Computed values

Formula; Symmetry; System; measured; Theory; Heat of formation [eV atom⁻¹]
Cu4Mg4NiO9; C2/m; -; -; HSE06; -1.68
monoclinic LiTl5Ag4S10; Pc, No. 7; -; -; r²SCAN+rVV10; -0.31
monoclinic Na11Nb4O16; C2/m, No. 12; -; -; r2SCAN; -2.37
trigonal CuNi3Te8; P-3m1, No. 164; -; -; LDA; -0.20
Zr4MoC2N2; I4/mmm; -; -; r2SCAN; -1.24
triclinic NiIn14Ge6S28; P-1, No. 2; -; -; r²SCANh; -0.58
tetragonal TaW2Os; P4/nmm, No. 129; -; -; revTPSS; -0.02
tetragonal RbNaSr3Ir8Si8; I4mm, No. 107; -; -; r²SCAN+rVV10; -0.80
rock-salt scandium(III) nitride; -; -; formation enthalpy = -68 kcal/mol (298 K); r²SCAN+rVV10; -2.26
tetragonal HfGeS; P4/nmm, No. 129; -; -; r²SCAN+rVV10; -1.23
monoclinic TlYW2O8; C2/c, No. 15; -; -; r²SCAN+rVV10; -2.63
monoclinic Li4BaCa2Si2N6; C2/m, No. 12; -; -; r2SCAN; -0.99
Ta3C2; R-3m; -; -; r2SCAN; -0.71
monoclinic CaSn3F12; P21, No. 4; -; -; r2SCAN; -2.95
Gd2Hf2O7; Fd-3m; -; -; r2SCAN; -3.80
orthorhombic BeGaPSe; Pmn21, No. 31; -; -; HSE06; -0.70
cubic V15CuC16; Im-3m, No. 229; non-spin-polarized; -; r2SCAN; -0.39
Hf2TaO5N; P-1; -; -; HSE06; -3.08
orthorhombic ordered Ba0.5Sr0.5Si2; Pnma, No. 62; -; -; HSEsol; -0.40
triclinic LiBa2Mg2Al5N8; P-1, No. 2; -; -; HSE06; -1.10
monoclinic La2CdPdO6; P21/c, No. 14; -; -; r2SCAN; -2.34
rhombohedral Hf2Ta2Pb2C3; R-3m, No. 166; -; -; r2SCAN; -0.58
Cu2SeI; R3m; -; -; rev-vdW-DF2; -0.12
trigonal Hg4Ti2Te3S; P-3m1, No. 164; -; -; r2SCAN; -0.57
orthorhombic PtSbAs; Pca21, No. 29; -; -; r²SCAN+rVV10; -0.54
monoclinic K3NbTeS3; Pm, No. 6; -; -; r²SCAN+rVV10; -1.31
hexagonal W3B2C2; P63/mmc, No. 194; -; -; r2SCAN; -0.15
trigonal YCo2Si3; P-3m1, No. 164; -; -; r2SCAN; -0.58
orthorhombic Li4SrO; Pmmm, No. 47; -; -; r2SCAN; -0.91
orthorhombic Tl2ZrO3; Cmcm, No. 63; -; -; HSEsol; -1.93
monoclinic LiZn5Ni24O30; C2/m, No. 12; -; -; r²SCAN+U; -1.31
tetragonal Ti2ZnBi; P4/mmm, No. 123; -; -; r2SCAN; -0.03